compound & space group & case & functional & remark & work function [eV] & observed \\
\hline
(010)-oriented ordered Ga0.5Al0.5Sb surface & No. 8 & d_slab = 11.2 Å & GGA-PBE & - & 4.28 & - \\
4H-Ag & P63/mmc & (0001) surface, 4.7 Å film & MS2 & - & 4.62 & Ag (Fm-3m): work function 4.64 eV \\
(110)-oriented Rh2TiW surface & No. 123 & d_slab = 9.8 Å & rev-vdW-DF2 & - & 4.55 & - \\
(11-20)-oriented N2NbV surface & No. 187 & d_slab = 5.7 Å & GGA-PBEsol & - & 4.06 & - \\
(100)-oriented AsCaFe2P surface & No. 107 & d_slab = 7.8 Å & GGA-PBE & doubtful & 4.17 & - \\
(010)-oriented GeSiTi surface & No. 43 & d_slab = 4.3 Å & vdW-DF-cx & - & 4.28 & - \\
(10-10)-oriented Cd3In surface & No. 166 & d_slab = 5.8 Å & GGA-PBE & - & 3.94 & - \\
TaNbC2 & P-6m2 & (11-20) surface, 7.4 Å film & GGA-PBEsol & - & 4.19 & - \\
Zr2AlC MAX phase & P63/mmc & (11-20) surface, 4.9 Å film & LDA & - & 3.75 & - \\
ordered GeS1.5Se0.5 & - & As-for-Se substitution in a sheet, 1-in-6 replacement & PW91 & doubtful & 5.37 & - \\
(11-20)-oriented STi surface & No. 187 & d_slab = 11.4 Å & GGA-PBE & - & 3.64 & - \\
(11-20)-oriented ordered CdS0.6Se0.4 surface & No. 166 & d_slab = 5.9 Å & GGA-PBE & - & 5.00 & - \\